{"compound": "hydroxylated bixbyite In2O3(111), with 3.4 bridging OH per nm²", "system": "surface In atom (bonded to 5 O, and to O of the adsorbate; 1.4 Å below the adsorbate-free surface's top heavy atom; one of 2 alike) beside reacted HCOOH (split into CHO2 (on In) and H (on O)), coverage 0.56 per nm²", "method": "PBEsol ΔSCF on r2SCAN+rVV10 geometries", "remark": "other products may be lower", "ΔBE(In 3d5/2) vs. the substrate peak [eV]": 0.26}